| Compound | Space group | System | Theory | Remark | Result |
|---|---|---|---|---|---|
| LuIn$_{2}$Al | P4/mmm | - | hybrid DFT (HSE06) | without LO-TO splitting | highest zone-center phonon frequency 213 cm⁻¹ |
| Ti$_{4}$ZnCoN$_{2}$ | Amm2 | -2.4% biaxial strain in the (010) plane | PET-OMat-S (machine-learned potential) | - | volume 12 Å³ per atom |
| Au$_{2}$CdGeSe$_{2}$Te$_{2}$ | Fmm2 | - | DFT-PBEsol | - | density of states within about 0.2 eV of the Fermi level 0.140 states/eV per atom |
| Ca$_{2}$ZnNi$_{2}$ | Immm | on the lattice of Ca2MgNi2 | DFT (r2SCAN) | - | mean distance to the nearest neighbour 2.669 Å; mean distance from the Zn site to its 4 nearest neighbours 2.434 Å |
| BaRuIrGe$_{2}$ | I-4m2 | - | DFT (LDA) | - | density of states within about 0.2 eV of the Fermi level 0.370 states/eV per atom |
| InGa$_{2}$SbN$_{4}$ | R3m | - | hybrid DFT (HSE06) | - | calculated band gap 0.0 eV |
| Co$_{2}$NiGa$_{3}$ | P4/mmm | - | AM05 | - | density of states within about 0.4 eV of the Fermi level 0.532 states/eV per atom |
| Cu3Au-type PdCu$_{3}$ | - | - | DFT (r2SCAN) | without LO-TO splitting | highest zone-center phonon frequency 243 cm⁻¹ |
| ordered Sr$_{0.5}$Ca$_{0.5}$SnO$_{3}$ | Imm2 | - | HSEsol+SOC | - | calculated smallest direct gap 3.720 eV |
| NiSn4 | I4/mmm | - | hybrid DFT (HSE06) | - | volume 24 Å³ per atom |
| NaLi$_{2}$BiI$_{6}$ | R3 | +1.5% biaxial strain in the (0001) plane | DFT (r2SCAN) | without LO-TO splitting | highest zone-center phonon frequency 194 cm⁻¹ |
| Ba4TeSe3 | R-3m | - | DFT (r2SCAN) | - | calculated band gap 2.1 eV |